First-principles data

| Compound | Case | Theory | Remark | Minimum In–Cl bond length [Å] | Largest bonded In–Cl distance [Å] | Bond length between adsorbate In and surface O [Å] | Height relative to the topmost heavy atom of the surface before adsorption [Å] |
|---|---|---|---|---|---|---|---|
| Si(100)-2×1 surface saturated with H–Si–Si–OH dimers, all oriented the same way within a row | In atom (bonded to 3 Cl, and to O of the surface) of intact adsorbed InCl3, coverage 0.85 per nm² | r2SCAN+rVV10 | the surface is metastable, as it has a lower form | 2.32 | 2.36 | 2.17 | 1.7 |